WC predicts that Bi incorporated on the Te sublattice in triclinic Ag$_{2}$ZnSnS$_{3}$Te (space group P1) (sublattice concentration 1/5) (remark: doubtful: the moment doesn't fit the electron count, so bands are partly filled on this k-mesh) has a total spin moment per cell of 0.750 Bohr magnetons and a highest spin moment of any atom of 0.304 Bohr magnetons.
PET-OMat-S (machine-learned potential) gives Ir14PtAl3 (space group Pm) (far pair) an energy of the pair relative to the two isolated defects of 0.132 eV.
HSE06 predicts that the (010) face of monoclinic Ca$_{2}$NiWO$_{6}$ (space group P2$_{1}$/c) (11.0-Å-thick slab) has a highest spin moment of any atom of 1.751 Bohr magnetons.
HISS predicts that a neutral Ga vacancy in tetragonal Ga$_{2}$Al (space group P4/mmm) (periodic cell with 54 atoms) has an electronic density of states near the Fermi level (within about 0.4 eV) of 0.334 states/eV per atom.
HISS predicts that Mn incorporated on the Si sublattice in orthorhombic NiSi (space group Pmmn) (sublattice concentration 1/16) (remark: doubtful: it relaxed to a cell whose proportions differ from the given one's by over 8%) has an electronic density of states near the Fermi level (within about 0.4 eV) of 0.151 states/eV per atom, a spin polarization near the Fermi level of -3.62 %, a total spin moment per cell of 4.506 Bohr magnetons and a highest spin moment of any atom of 4.225 Bohr magnetons.
GW (G0W0 from r2SCAN) predicts that orthorhombic ordered AuBr$_{0.5}$I$_{0.5}$ (space group Cmme) has a calculated largest spacing between adjacent energy levels near the Fermi level of 2.390 eV and a calculated E$_{gap}$ (HOMO-LUMO) of 2.390 eV.
HSE06 predicts that Zr substituting for Hf (14-fold site) in Hf4O (space group Pm-3m) (1 in 32) (remark: doubtful: it includes the strain energy of another functional's geometry) has a ΔE$_{sub}$ of -0.1 eV.
r2SCAN gives the (010) face of monoclinic IrP$_{2}$ (space group P2$_{1}$/c) (5.8-Å-thick slab) an average nearest-neighbor distance ⟨d$_{NN}$⟩ of 2.229 Å, a vertical distance between the film's topmost and bottommost nuclei of 4.375 Å and a shortest interatomic contact of 2.196 Å.
HSE06 gives Dy incorporated on the Y sublattice in hexagonal YPt$_{2}$Ni$_{3}$ (space group P6/mmm) (sublattice concentration 1/6) (remark: doubtful: the cells may be in different spin or electronic states, so their differences needn't come from the stated change) an electronic density of states near the Fermi level (within about 0.4 eV) of 0.415 states/eV per atom, a spin polarization near the Fermi level of -42.22 % and a total spin moment per cell of 20.38 Bohr magnetons.
SevenNet-l3i5 (machine-learned potential) predicts that rhombohedral Ir$_{2}$CoAl$_{4}$ (space group R$\bar{3}$m) has a bulk modulus B of 176 GPa.
r2SCAN+D3(BJ) predicts that Zr incorporated on the Zn sublattice in zinc-blende ZnSe (sublattice concentration 1/16) has a calculated largest spacing between adjacent energy levels near the Fermi level of 2.027 eV and a calculated E$_{gap}$ (HOMO-LUMO) of 0.000 eV. When undoped ZnSe (cubic, F-43m) is measured, the band gap is 2.6 eV.
LDA gives In incorporated on the Sn sublattice (site 1 of 2) in trigonal Zr$_{2}$TiSn$_{2}$Se$_{10}$ (space group P3m1) (sublattice concentration 1/6) (remark: doubtful: it includes the strain energy of another functional's geometry) a ΔE$_{sub}$ of 0.2 eV.
r2SCAN+rVV10 predicts that monoclinic TaCrMo$_{4}$C$_{4}$ (space group P2/m) has an E$_{form}$ of -0.2 eV per atom.
HSE06 predicts that the (11$\bar{2}$0) face of rhombohedral PtAu$_{3}$ (space group R$\bar{3}$m) (5.7-Å-thick slab) has an electronic density of states near the Fermi level (within about 0.2 eV) of 0.331 states/eV per atom.
MACE-MPA-0 (machine-learned potential) gives a neutral Zn vacancy (site 2 of 4) in monoclinic ordered Sr$_{0.25}$Ca$_{0.75}$Zn$_{2}$ (space group Cm) (36-atom cell, chemical potentials of the pure elements) a defect formation energy of 1.1 eV.
PBEsol predicts that the (10$\bar{1}$1) face of rhombohedral Fe$_{7}$Pt$_{6}$ (space group R$\bar{3}$m) (8.1-Å-thick slab) has an average nearest-neighbor distance ⟨d$_{NN}$⟩ of 2.476 Å, a vertical distance between the film's topmost and bottommost nuclei of 7.495 Å and a shortest interatomic contact of 2.319 Å.
PBEsol gives the (010) face of monoclinic HfGeN$_{2}$O (space group Cc) (9.3-Å-thick slab) (remark: doubtful: the cells may differ in a second way, such as a distortion that only some of them made, so their differences needn't come from the stated change) a calculated smallest valence-to-conduction band gap at the same k-point of 1.748 eV.
r2SCAN predicts that a neutral Te interstitial in Zr3SnTe8 (space group P63mc) (24-atom cell) has an electronic density of states near the Fermi level (within about 0.4 eV) of 0.265 states/eV per atom.
PBEsol gives orthorhombic HfRh$_{6}$Al$_{5}$ (space group Cmmm) a volume per atom of 14 Å³/atom.
PBEsol+U+D3(BJ) predicts that a (11$\bar{2}$0)-oriented slab of GdPtP (thickness of about 10 Å, with substitution of the outermost Gd by La) has a net magnetic moment μ of 1.4 μB/atom.
r2SCAN gives the (100) face of tetragonal RaBe$_{2}$P$_{2}$ (space group I4/mmm) (11.3-Å-thick slab) an E$_{surf}$ of 0.8 J m-2.
PBEsol+DMFT gives the (0001) face of hexagonal VAu$_{3}$ (space group P6$_{3}$/mmc) (4.6-Å-thick slab) (remark: not the ground state) a long-time d-shell moment in the paramagnet (maximum over sites) of 3.334 Bohr magnetons and a max. instantaneous d moment of 3.472 Bohr magnetons.
LAK predicts that tetragonal SrRhSn (space group P4/nmm) has an electronic density of states near the Fermi level (within about 0.4 eV) of 0.677 states/eV per atom.
r2SCAN predicts that triclinic La$_{2}$Cu$_{3}$Pd$_{3}$Al (space group P1) has a volume per atom of 18 Å³/atom.
HSE06 predicts that O2PbS2SrZn2 (space group P3m1) has a calculated smallest valence-to-conduction band gap at the same k-point of 3.389 eV.
PBEsol predicts that cubic RaCaScSbO$_{6}$ (space group F$\bar{4}$3m) (remark: doubtful: the cell and its end members may not have kept one structure) has a mixing enthalpy with respect to Fm$\bar{3}$m Ra$_{2}$ScSbO$_{6}$ and Fm$\bar{3}$m Ca$_{2}$ScSbO$_{6}$ of 20.15 meV atom⁻¹.
PBEsol gives neutral Ru on the W site in orthorhombic RuWO$_{5}$ (space group Pmma) (28-atom cell, chemical potentials of the pure elements) a defect formation energy of 5.3 eV.
PET-OMat-S (machine-learned potential) predicts that monoclinic ZrMo$_{3}$C$_{2}$N$_{2}$ (space group C2/m) has an E$_{form}$ of -0.4 eV per atom.
HSE06 predicts that an ultrathin sheet of ordered HfSTe$_{0.25}$Se$_{0.75}$ has an electron affinity (EA) of 4.8 eV.
PBEsol predicts that tetragonal Ca$_{3}$ZrPd$_{4}$ (space group P4/mmm) has an electronic density of states near the Fermi level (within about 0.4 eV) of 0.494 states/eV per atom.
PBEsol gives orthorhombic V$_{6}$CrOs$_{3}$Ru$_{2}$ (space group Immm) a volume per atom of 13 Å³/atom.
MS0 predicts that Ni incorporated on the Cu sublattice (site 3 of 3) in trigonal Mg$_{3}$IrCu$_{2}$ (space group P$\bar{3}$m1) (sublattice concentration 1/12) (remark: doubtful: it includes the strain energy of another functional's geometry) has a ΔE$_{sub}$ of 0.1 eV.